cubic Mn3ZnC (Pm-3m); DFT-r2SCAN; volume 12.5 Å³/atom